First-principles data

Sr3Ir4Sn4 in I-43m by PBEsol with spin–orbit coupling -> temperature coefficient of resistivity at 300 K 0.35 % per K, volume resistivity at 77 K 27 μΩ-cm, 300 K resistivity of a 8 nm line along the most conductive of the three axes 200 μΩ-cm, current-weighted MFP at 300 K 3.8 nm, Drude scattering time τ at 300 K 9.0 fs, κe (Wiedemann–Franz, 300 K) 5.3 W/m·K